Computed values

## a-In-Ga-O (cation ratio In:Ga = 1:2), Ga atom (bonded to 4 O at 1.79 to 1.89 Å), quenched structure 3, no defects
r²SCAN with semicore states results
remark: such values missed their lab check; a learned potential made the glass
C_Q(⁷¹Ga): -17.9 MHz

## cubic diamond (C), Na at a substitutional site (Na_C), charge -1, spin 1, about C2v symmetry, nucleus: C with 4 C at 1.52 to 1.54 Å, 3.65 Å from the atom with the most spin, mean of 6 alike
PBEsol on HSE06 geometries results
remark: not a gapped ground state in this method
¹³C isotropic hyperfine parameter a_iso: 3.92 MHz
axial component b of the carbon-13 hyperfine tensor (A∥ = a + 2b): 0.68 MHz
N↑ − N↓ in the atom's Voronoi cell: 0.009 electrons

## 4H-SiC, Li atom occupying a C lattice site (Li_C), 4H structure, lithium relaxes away from the quasi-cubic carbon site to resemble an interstitial next to a vacancy, net charge +1, 1 × 10^20 defects/cm^3, ignoring scattering by free carriers, mean over all directions
HSE06 (partly with r²SCAN force constants) + T-matrix and Boltzmann transport results
remark: the same calculation in r2SCAN missed its lab check on dopants that give free carriers; the defect's scattering is probably a little low; from a small supercell, whose images affect the defect strongly
κL at 200 K: 237 W/(m K)
κL at 400 K: 116 W/(m K)
κL at 600 K: 82.6 W/(m K)

## am-Ga2O3, O atom (bonded to 3 Ga; 2.83 Å from the defect) at an O vacancy (charge 0; the missing O was bonded to 3 Ga; nearest metals Ga at 1.4 Å, Ga at 1.6 Å, Ga at 2.3 Å, Ga at 3.1 Å and Ga at 3.6 Å)
r2SCAN results
remark: such values missed their lab check; a learned potential made the glass
¹⁷O quadrupole coupling C_Q (eQV_zz/h): 6.39 MHz
asymmetry parameter η of the electric field gradient tensor: 0.26

## dissociation of adsorbed H2 into 2 adsorbed H atoms on Ir(211) at an EtCp coverage of 2.2 nm⁻², slab cell with a surface area of 1.82 nm²
r²SCAN+rVV10//rev-vdW-DF2 results
remark: the same calculation in rev-vdW-DF2 missed its lab check on clean surfaces' barriers; the saddle is mainly another motion than the bond's breaking; the top lies below the separated reactants or products
reaction barrier measured from the adsorbed reactant: -0.01 eV
reverse barrier referenced to the products adsorbed separately: 1.42 eV

## AlI3* → AlI2* + I* step on Al-terminated Al3Ta(110) at a N(CH3)2 precoverage of 3.6 nm⁻², slab cell with a surface area of 1.4 nm²
harmonic transition-state theory on RPBE//rev-vdW-DF2 results
remark: the layer rearranges into a higher form than its reference, and a lower one may exist; no saddle, and the path may rise further; may be too fast, as any rise to the separated fragments isn't counted
decadic logarithm of the reactive sticking coefficient at 300 °C in the absence of blocking by the layer: -20.8

## H-covered Si(001)-2×1, strained by +3.0% in its plane, neutral Pb atom on Si's site, 2.51 nm² cell
r²SCAN+rVV10 results
remark: this method missed its lab check
energy of the atom in the sixth layer relative to the ninth layer: -0.02 eV

## O vacancy near the o-Hf0.5Zr0.5O2(100)/a-SiO2 interface, at a depth of 5.7 Å in amorphous SiO2 from interface 1
HSE06 results
remark: one site in one model; shallow levels aren't counted; includes a wider rearrangement of the stack
stable charge state with the Fermi level at the VBM of orthorhombic Hf0.5Zr0.5O2: 2 e
preferred charge state with EF at the bottom of the conduction band of orthorhombic Hf0.5Zr0.5O2: 0.00 e

## anatase TiO2 (I41/amd), Cr on Ti's site, net spin 2 μB at charge +2 and 1 μB at charge +1
HSE06 results
remark: the same atoms are lower as another defect; the spin is unsure; such values missed their lab check
effective phonon energy ħΩ in charge state +2, along the +2/+1 configuration coordinate: 39 meV
energy released on relaxing charge state +1 from the equilibrium geometry of charge state +2 to its own: 1.36 eV
mean number of phonons emitted (Huang–Rhys factor) on relaxing in charge state +1 from the charge +2 geometry: 27
effective phonon energy ħΩ in charge state +1, along the +2/+1 configuration coordinate: 46 meV
full width at half maximum of the emission band at 0 K for electron capture at charge +2: 0.60 eV

## α-cristobalite SiO2(101) surface with 4.9 single silanol groups/nm², reaction O-AlMeCl* + H → O-AlMe* + HCl (ligand's removal by a hydrogen atom; following O-H* + AlMe2Cl → O-AlMeCl* + CH4; the grafted Al is bonded to one O and one OH of the surface), A_cell = 1.63 nm²
rev-vdW-DF2//r²SCAN+rVV10 results
remark: not checked against measurements
net energy change from isolated reactants to isolated products: 0.79 eV
ΔE_rxn from separated reactants to products still adsorbed on the surface: 0.51 eV
E_des of the gas-phase product: 0.28 eV

## As2Se3 in non-crystalline form, reaction As-Se + H2 → As-H + H-Se of one molecule with one As-Se bond, post-reaction structure for a 2.45 Å scissile bond chosen as representative, where the attacked arsenic had 3 Se ligands and the leaving selenium bound 2 As at 85° to the bond
r²SCAN+rVV10 results
remark: a learned potential made the glass
attacked-As Bader charge: 0.65 e
Bader charge on the leaving Se atom: -0.06 e
Bader effective charge of the attacking H atom from the molecule: -0.25 e
net Bader charge on the transferring H: -0.04 e

## a single Rh adatom at an A step (with a square microfacet) of Hf(0001)
transition-state theory on PBEsol results
remark: the same calculation in r2SCAN+rVV10 missed its lab check on barriers
rate constant k(25 °C) per path for terrace hops: 180000 s⁻¹
rate constant k(100 °C) per path for terrace hops: 5e+06 s⁻¹
rate constant k(250 °C) per path for terrace hops: 2.3e+08 s⁻¹
rate constant k(400 °C) per path for terrace hops: 1.9e+09 s⁻¹